Calculated properties

| Formula | Symmetry | System | Method | Remark | Result |
|---|---|---|---|---|---|
| HfZrO4 (HZO) | I41md, tetragonal | - | DFT-LDA | - | calculated largest eigenvalue gap in the neighborhood of the Fermi level 4.150 eV; calculated E_LUMO − E_HOMO 4.150 eV |
| CuIn2AsS2 | I-4m2, tetragonal | Cl_S, 1 in 10 | HSE06 hybrid DFT | - | calculated largest eigenvalue gap in the neighborhood of the Fermi level 0.614 eV; calculated E_LUMO − E_HOMO 0.000 eV |
| Sn3Si5 | Pmm2 | - | HSE06 hybrid DFT | - | calculated largest eigenvalue gap in the neighborhood of the Fermi level 0.394 eV; calculated E_LUMO − E_HOMO 0.394 eV |
| Ga4Al11GeSb16 | C2, monoclinic | - | HSE06 hybrid DFT | - | calculated largest eigenvalue gap in the neighborhood of the Fermi level 0.705 eV; calculated E_LUMO − E_HOMO 0.000 eV |
| FrLiMgTe2 | I-4m2, tetragonal | - | DFT-LDA | - | calculated largest eigenvalue gap in the neighborhood of the Fermi level 2.051 eV; calculated E_LUMO − E_HOMO 2.051 eV |
| Zn8BS9 | Cm, monoclinic | close pair | DFT-LDA | - | calculated largest eigenvalue gap in the neighborhood of the Fermi level 1.946 eV; calculated E_LUMO − E_HOMO 0.000 eV |
| monoclinic zinc tungstate | - | As_O (2-fold site), 1 in 16 | CAM-B3LYP | doubtful: it relaxed to a cell whose proportions differ from the given one's by over 8% | calculated largest eigenvalue gap in the neighborhood of the Fermi level 4.836 eV; calculated E_LUMO − E_HOMO 4.836 eV; M_tot per cell 1 Bohr magnetons; largest atomic spin magnetic moment 0.387 Bohr magnetons |
| Ag2HfCl6 | - | atomically thin sheet | HSE06 hybrid DFT | - | calculated largest eigenvalue gap in the neighborhood of the Fermi level 4.101 eV; calculated E_LUMO − E_HOMO 4.101 eV |
| Al2CO (aluminum monoxycarbide) | P-4m2, tetragonal | N_C, 1 in 8 | HSE06 hybrid DFT | - | calculated largest eigenvalue gap in the neighborhood of the Fermi level 1.415 eV; calculated E_LUMO − E_HOMO 0.000 eV |
| Nb2Se9 | C2/c, monoclinic | - | r2SCAN+D3(BJ) | - | calculated largest eigenvalue gap in the neighborhood of the Fermi level 0.846 eV; calculated E_LUMO − E_HOMO 0.846 eV |
| Sn3S4Se2 | - | atomically thin sheet | rSCAN | - | calculated largest eigenvalue gap in the neighborhood of the Fermi level 1.314 eV; calculated E_LUMO − E_HOMO 1.314 eV |
| HfSnGe2O8 | Imm2, orthorhombic | neutral Hf_Ge (site 1 of 2), 36-atom cell | HSE06 hybrid DFT | - | calculated largest eigenvalue gap in the neighborhood of the Fermi level 3.973 eV; calculated E_LUMO − E_HOMO 3.973 eV |